First-principles data

theta-Al2O3 (C2/m), Ga on Al's site next to interstitial H, charge -1, C1 symmetry, atom: the defect's H, with 2 Al as neighbours by r2SCAN -> angle between two H–Al bonds at the central hydrogen atom 106 °
IrSi (Pnma, No. 62), Ar diffusing interstitially, path involves Si kick-out, forming Ar_Si by RPBE on rescaled r2SCAN geometries (remark: not checked against measurements; the small cell strains the interstitial, raising its energy; the small cell strains the saddle, raising its energy; a lower path may have been missed) -> Em in the (001) plane (w/o ZPE) 2.87 eV, activation energy for migration in the (001) plane including r2SCAN zero-point energy 2.87 eV
hexagonal La₂O₃, Sn-on-La substitution, net spin moment: 1 μB for charge 0, 0 μB for charge -1 by DD-r2SCAN (remark: one charge is never the lowest (negative U); such values missed their lab check) -> vertical photoluminescence energy for electron capture at charge 0 1.47 eV, vertical photoionization energy for electron emission from charge state -1 4.10 eV
O-vacancy defect near the interface of an amorphous La₂O₃ film on amorphous HfO₂, distance to interface 1 = 5.4 Å, in a-HfO₂, Hf coordination number 3 by TASK (remark: one site in one model; a metastable level in HSE06; the glass itself may hold the carrier; the carrier is trapped on other atoms nearby; the same calculation in HSE06 missed its lab check) -> thermodynamic transition level ε(0/-1) relative to the valence band maximum of amorphous La₂O₃ 4.02 eV
a-In–Ga–Zn–O with cation ratio In:Ga:Zn = 1:2:1, Ga atom (bonded to 4 O; 2.77 Å from the defect) at an O vacancy holding two H (charge +2; as one H on metal and a hydroxyl; the missing O was bonded to 2 Ga and 1 Zn; nearest metals Ga at 1.6 Å, Zn at 2.7 Å, Ga at 2.8 Å, Ga at 2.8 Å and Ga at 3.1 Å) by r2SCAN (remark: such values missed their lab check; a learned potential made the glass) -> NQCC C_Q for Ga-71 27.9 MHz, electric field gradient asymmetry parameter 0.28
H-terminated Si(111) with 7.8 H per nm² replaced by F, one impact of a neutral 50 eV Ar atom, perpendicular incidence, path 1.72 Å from F lying 1.6 Å above the top and 1.72 Å from Si lying at the top itself, slab temperature 0 K, depths referenced to the highest host atom, positive downward by r2SCAN molecular dynamics (remark: the slab is thin for this impact; one trajectory, not a mean) -> projectile depth in the 27.7 fs snapshot -0.44 Å, projectile depth in the 28.7 fs snapshot -0.35 Å, projectile depth in the 115.2 fs snapshot 1.48 Å, projectile depth in the 212.3 fs snapshot 1.78 Å, projectile depth in the 338.3 fs snapshot 1.79 Å, projectile depth in the 506.3 fs snapshot 1.17 Å
Ru(0001), with a quarter layer of O in hcp hollows (2×2), band of the antisymmetric deformation of CH3 bonded to Si (mixed with the antisymmetric deformation of CH3 bonded to N; umbrella of CH3 bonded to N; 7 modes per cell) at the reacting site after the step SiMe3(NMe2) → SiMe3* + NMe2*, 1.0 nm² surface cell by PBEsol (remark: not checked against measurements; the product may have lower forms) -> IR intensity per cell with the field normal to the surface 6.2 km/mol
acid hydrolysis of the Si–N bond in the silicon nitride cluster model Si(NHSiH₃)F₂-NHSiH₃ by H₃O⁺ in aqueous solution, associative pathway, second alternative to the lowest one located, 3 additional explicit waters, etchant concentration 1 mol/L by LC-ωPBE-D3(BJ)/SMD//B3LYP-D4 (remark: this method missed its lab check; ωB97M-V's Si-N barriers are far below those from measured etch rates) -> Gibbs free energy barrier at 25 °C (largest rise from the reactants or any preceding minimum) 62.4 kJ/mol
*H₂O₂ → *OOH + *H on Mo(110) predosed with oxygen to 10.7 atoms nm⁻², supercell area of 1.12 nm² by RPBE//rev-vdW-DF2 (remark: not checked against measurements; an adsorbed state may be short-lived; the layer rearranges into a lower form than its reference; a bond is so stretched that an adsorbate may be little more than its pieces; a pose with a barely broken bond is lower; includes a transfer of charge that depends on the cell, and is probably overstated; the layer has a lower arrangement that the search missed) -> reaction energy at infinite separation of the adsorbed species -1.03 eV
PtSi (Pnma, No. 62), structure type MnP, b < a < c, shear plane (010), shear direction [001], all other σij = 0 by r2SCAN (remark: in r2SCAN the structure is unstable, or nearly so, even before it's strained) -> length of the most stretched Si–Si bond at 17.5% shear strain 3.442 Å, length of the most stretched Si–Si bond at 19.2% shear strain 3.508 Å, length of the most stretched Si–Si bond at 21% shear strain 3.537 Å
gas-phase dissociation YCl2(NMe2)⁺ → YCl(NMe2) + Cl⁺ by ωB97M-V//ωB97X-D3(BJ) (remark: not checked against measurements) -> reaction energy for dissociation at 0 K 10.57 eV
5-coordinated surface site of CrF₃ (011̄2), reaction Cr(CH3)2* + F* → Cr vacancy + CrF(CH3)2(g) at a top Cr atom (originally bonded to 5 F), 1.27 nm² supercell by RPBE//r2SCAN+rVV10 (remark: not checked against measurements; a state may be metastable; includes a rearrangement of the surface; its electronic state is in doubt) -> E_des of the etch product 1.49 eV
a-In–Ga–Zn–O with cation ratio In:Ga:Zn = 5:1:6, Ga atom (bonded to 4 O; 3.72 Å from the defect) at an O vacancy holding two H (charge 0; as two H on metals; the missing O was bonded to 4 Zn; nearest metals Zn at 1.9 Å, Zn at 1.9 Å, Zn at 1.9 Å, Zn at 2.2 Å and Ga at 3.5 Å) by r2SCAN (remark: such values missed their lab check; a learned potential made the glass) -> NQCC C_Q for Ga-71 -6.9 MHz, electric field gradient asymmetry parameter 0.65
gaseous Cr(CO)4(PMe3), name: tetracarbonyl(trimethylphosphine)chromium by B2GP-PLYP-D3(BJ)//ωB97X-D3(BJ) (remark: not checked against measurements; the double hybrid and the other functionals disagree; this method's vertical and adiabatic electronic energies are in an impossible order, so at least one is poor) -> IE_v 8.11 eV
first transition state in the aqueous oxidation of the Si-Si bond of SiH3-SiH3 (a cluster model of silicon) by HO2⁻, 2 further explicit waters, etchant at 1 mol/L, multistep oxidation; at this point: Si-O forms by B3LYP-D4/C-PCM -> Si–Si distance to the leaving group 2.341 Å, magnitude of the imaginary vibrational frequency 65 cm⁻¹
adsorbed TiI on the aluminum-terminated (110) surface of Al₃Ti already bearing 5.7 Al(CH₃) per square nanometer, supercell area of 1.4 nm² by rev-vdW-DF2 (remark: the layer rearranges into a lower form than its reference; the search may have missed a lower arrangement of the layer) -> minimum bond length from adsorbed-species titanium to surface aluminum 2.73 Å, shortest Ti(adsorbate)–Ti(surface) bond length 2.78 Å, minimum bond length from adsorbed-species iodine to surface aluminum 3.03 Å, adsorbate Ti–I bond length 2.88 Å
Cu (Fm-3m), solute Sb on the (111) surface, unreconstructed, with the B step (close-packed, with a triangular microfacet), on the vicinal (332) surface with terraces 11.7 Å wide, one Sb per 7.6 Å of step, relative to Sb in place of a top-layer Cu atom in the terrace's middle by RPBE on rescaled PBEsol geometries (remark: not checked against measurements; sensitive to the k-mesh) -> relative energy of the solute on a step-edge Cu lattice site -0.38 eV, substitutional site energy at a surface-layer Cu position at the step bottom 0.87 eV, relative energy of the step-bound adatom configuration (additional Cu atom taken at the bulk energy per atom) -0.13 eV, energy of the terrace adatom site, with the extra Cu atom at its bulk chemical potential 0.44 eV
α-GaN, defect pair of F at an interstitial site and an O-on-N substitution, charge 0, Cs symmetry, local vibrational mode: the 3rd highest of 5, mainly a stretch of Ga-F, in a phonon gap by PBEsol at r2SCAN's lattice (remark: its lab check passed, but had no case like this) -> harmonic mode frequency ω (72-site supercell, Brillouin zone sampled at one point) 432 cm⁻¹
hydroxylated m-HfO₂ (1̄11) bearing 2.3 on-top and 2.3 bridge-bonded OH/nm², after replacement of OH by F at 4.6/nm², one impact of a neutral 50 eV Ar atom, vertical incidence, aimed 0.1 Å from the highest Hf, line passing 1.88 Å from an F at z = +0.6 Å and 0.10 Å from an Hf at z = −0.4 Å (z up from the top), slab 0 K, depth below the host's top atom, negative above by r2SCAN molecular dynamics (remark: the pseudopotentials make the closest collision's repulsion too high; one trajectory, not a mean) -> projectile depth in the 26.8 fs snapshot -1.08 Å, projectile depth in the 33.7 fs snapshot -1.74 Å, projectile depth in the 40.1 fs snapshot -2.39 Å, projectile depth in the 46.4 fs snapshot -3.03 Å
single Fe adatom at a triangular-microfacet step edge (B step) on the (0001) face of Hf by PBEsol (remark: the same calculation in r2SCAN+rVV10 missed its lab check on barriers; the adatom is metastable, as it's lower once it enters or rearranges the surface; a lower route may have been missed; functionals disagree on its spin) -> energy barrier for adatom hops across the upper terrace 0.250 eV, descent saddle-point energy for the hop mechanism, relative to the upper-edge adsorption site 1.500 eV
the reaction 5 Ti(CH3CH(CH3)O)4(g) + 9 SiH2Cl2(g) → Ti5Si3(s) + 6 SiHCl3(g) + 20 CH3C(CH3)O(g) + 16 H2(g) by r2SCAN+rVV10//rev-vdW-DF2 (remark: this method missed its lab check, putting depositions too far uphill) -> ΔEel for the reaction 31.81 eV, ΔrG at 200 °C, pi = 1 bar for every gas 8.29 eV, ΔrG at 300 °C, pi = 1 bar for every gas 4.16 eV, ΔrG at 400 °C, pi = 1 bar for every gas 0.03 eV
(101) surface of α-cristobalite SiO₂ with a single-silanol density of 4.9 nm⁻², In atom (in C6H18ClInSbSi2; bonded to Cl and Sb, and to 2 O of the surface) of the adsorbed product of the step O-InCl2* + Sb(SiMe3)3 → O-InCl(Sb(SiMe3)2)* + SiMe3Cl (earlier: InCl3 monomer binds at O-H and loses Cl as HCl), coverage 0.61 × 10¹⁴ cm⁻² by PBEsol ΔSCF on r2SCAN+rVV10 geometries (remark: not checked against measurements; the product may have lower forms; less sure, as electrons probably drifted into a level that the hole pulls down) -> shift in In 3d5/2 core ionisation energy relative to indium attached to 3 Cl in InCl₃ gas -2.45 eV
O vacancy in amorphous In-Ga-Sn-Zn oxide (In:Ga:Sn:Zn = 2:1:1:2), site-averaged by DD-PBE0 + transition-state theory with r2SCAN prefactors (remark: a learned potential made the glass; not checked against measurements; leaves out hops that are too fast for the theory, which lowers the mean) -> log10(rate/s⁻¹) at T = 100 °C, vacancy migration by the lowest-barrier single hop, charge +2 4.4, log10(rate/s⁻¹) at T = 250 °C, vacancy migration by the lowest-barrier single hop, charge +2 6.8, log10(rate/s⁻¹) at T = 400 °C, vacancy migration by the lowest-barrier single hop, charge +2 8.1
gaseous TeF3, name: tellurium trifluoride by binary-encounter-Bethe (BEB) theory on G0W0 levels//ωB97X-D3(BJ) (remark: this method missed its lab check) -> maximum total electron-impact ionization cross section 7.61 Å²
interstitial nitrogen near the interface of SiO₂ on Si₃N₄, 5.9 Å from interface 1 on the amorphous Si₃N₄ side, Fermi level at the a-Si₃N₄ VBM, N₂ molecules as reference, 3 Si neighbours (q = +1), 3 Si neighbours (q = -1) by HISS (remark: one site in one model; not checked against measurements) -> E_form(q = 0) 1.58 eV, E_form(q = -1) 3.54 eV
N/Nb(100) (single adatom) by transition-state theory on RPBE with r2SCAN+rVV10's prefactor (remark: the same calculation in r2SCAN+rVV10 missed its lab check on barriers) -> single-path hopping rate in the most favourable direction at 25 °C 3.2e-14 s⁻¹, single-path hopping rate in the most favourable direction at 100 °C 7e-09 s⁻¹, single-path hopping rate in the most favourable direction at 250 °C 0.0085 s⁻¹, single-path hopping rate in the most favourable direction at 400 °C 20 s⁻¹
AlAs (F-43m) with O on 1.56% of the As sites (3.4×10²⁰ cm⁻³), periodic array of neutral dopants, at the undoped r2SCAN lattice, site symmetry 3m by r2SCAN (remark: not checked against measurements) -> average distance from O to its nearest neighbors 2.252 Å, shortest bond length around O 1.912 Å, longest bond length around O 3.272 Å, O displacement from the substitutional site 0.71 Å, magnetic moment per impurity atom 1 Bohr magnetons, ⟨dNN⟩ of the replaced atom in the pure host 2.459 Å
an O vacancy holding one H in amorphous In-Sn oxide (In:Sn = 1:1), mean over sites by HSE06 + transition-state theory with r2SCAN prefactors (remark: a learned potential made the glass; not checked against measurements) -> log10 of the hop rate (s⁻¹) for the lowest-barrier jump of metal-bound H to form a hydroxyl, charge state +1, 100 °C 2.9, log10 of the hop rate (s⁻¹) for the lowest-barrier jump of metal-bound H to form a hydroxyl, charge state +1, 250 °C 5.8, log10 of the hop rate (s⁻¹) for the lowest-barrier jump of metal-bound H to form a hydroxyl, charge state +1, 400 °C 7.5
rutile GeO₂, Ta at an interstitial site, lowest-energy state along the hop path by PBEsol (remark: a rival form or path lies close; not checked against measurements) -> lowest eigenvalue of the elastic dipole tensor in charge state +3, with the Fermi level at the VBM (positive for lattice expansion) 37.9 eV, middle of the three eigenvalues of the elastic dipole P, charge state q = +3, Fermi level pinned at the VBM, P > 0 for expansion 49.2 eV, highest elastic dipole principal value for the defect with charge +3, Fermi level at the top of the valence band (expansion positive) 52.4 eV
a single Ti adatom at an A step (with a square microfacet) of Co(0001) by transition-state theory on r2SCAN+rVV10 with RPBE's prefactor (remark: this method missed its lab check on barriers; the prefactor is assumed, and may be tenfold off) -> step-down rate per path via exchange with a step-edge atom at 25 °C 780000 s⁻¹, step-down rate per path via exchange with a step-edge atom at 100 °C 1.6e+07 s⁻¹, step-down rate per path via exchange with a step-edge atom at 250 °C 5e+08 s⁻¹, step-down rate per path via exchange with a step-edge atom at 400 °C 3.3e+09 s⁻¹
reactant complex of the gas-phase ligand exchange SiH(CH3)2(N(CH3)2) + BH3 → SiH2(CH3)(N(CH3)2) + BH2CH3, S = 0 by ωB97X-D3(BJ) -> Si–C distance (bond broken in the reaction) 1.85 Å, Mayer bond order of the Si–C bond broken in the reaction 1.17, B–H distance (bond broken in the reaction) 1.22 Å, Mayer bond order of the B–H bond broken in the reaction 0.94, Si–H distance (bond formed in the reaction) 2.87 Å, Mayer bond index of the Si-H bond that the reaction creates 0.00
single Sb adatom at a close-packed step on vicinal Al(100) by RPBE -> energy change for attachment to the step from the lower terrace, relative to the terrace site 0.031 eV